Calculated properties

Ruddlesden-Popper Sr3Fe2O6 in I4/mmm, +4.5% shear strain between [001] and [110]
functional: PET-OMat-S (machine-learned potential)
remark: not the ground state
lowest optical phonon at the zone centre (negative if imaginary): 71.76 cm⁻¹

rhombohedral Ge2 Pb5 S5 Se2 in R3m
functional: MACE-MPA-0 (machine-learned potential)
lowest optical phonon at the zone centre (negative if imaginary): -68.58 cm⁻¹

Heusler HfCo2Ga, -1% uniaxial strain along [111]
functional: MACE-MPA-0 (machine-learned potential)
lowest optical phonon at the zone centre (negative if imaginary): 184.9 cm⁻¹

tetragonal Cd1 O3 Sr2 in I4/mmm, at 4 GPa
functional: DFT (r2SCAN)
lowest optical phonon at the zone centre (negative if imaginary): 78.47 cm⁻¹
mean electronic relative permittivity: 4.225
long-wavelength refractive index (mean over directions): 2.055

trigonal Hf1 In2 N3 in P-3m1
functional: hybrid DFT (HSE06)
lowest optical phonon at the zone centre (negative if imaginary): 83.38 cm⁻¹

monoclinic Ag1 Au2 Sn1 in Pm
functional: DFT-PBEsol
lowest optical phonon at the zone centre (negative if imaginary): 36.37 cm⁻¹

orthorhombic Al2 Ga1 P3 in Imm2, +2% uniaxial strain along [100]
functional: DFT-PBEsol
lowest optical phonon at the zone centre (negative if imaginary): 111.5 cm⁻¹
mean electronic relative permittivity: 9.091
mean lattice thermal conductivity at 300 K: 37.93 W/(m K)
mean lattice thermal conductivity at 300 K with a single isotope of each element: 38.73 W/(m K)
long-wavelength refractive index (mean over directions): 3.015

tetragonal Cl4 Cs2 Zn1 in I4/mmm
functional: PBEsol+D3
lowest optical phonon at the zone centre (negative if imaginary): 49.84 cm⁻¹

trigonal Co1 Cu2 in P-3m1
functional: DFT (r2SCAN)
remark: doubtful
lowest optical phonon at the zone centre (negative if imaginary): 67.99 cm⁻¹

full-Heusler MnRh2Sn
functional: DFT (r2SCAN)
lowest optical phonon at the zone centre (negative if imaginary): 173.2 cm⁻¹

trigonal ordered Si0.5Ge0.5 in P3m1
functional: B3LYP
lowest optical phonon at the zone centre (negative if imaginary): 64.10 cm⁻¹

orthorhombic C1 N2 Nb2 Ti1 in Amm2
functional: DFT-PBEsol
lowest optical phonon at the zone centre (negative if imaginary): 199.2 cm⁻¹

tetragonal Hf2 Ni1 in I4/mcm
functional: DFT-PBEsol
lowest optical phonon at the zone centre (negative if imaginary): 93.82 cm⁻¹

Al3PSb2 in P3m1, on the lattice of Ga3PSb2
functional: PET-OMat-S+D3(BJ) (machine-learned potential)
lowest optical phonon at the zone centre (negative if imaginary): 31.94 cm⁻¹

orthorhombic As4 Os1 in C2221
functional: DFT (r2SCAN)
lowest optical phonon at the zone centre (negative if imaginary): 98.34 cm⁻¹

cubic Cd1 Cl3 Fr1 in Pm-3m
functional: PET-MAD-S 1.6+D3(BJ) (machine-learned potential)
lowest optical phonon at the zone centre (negative if imaginary): 48.99 cm⁻¹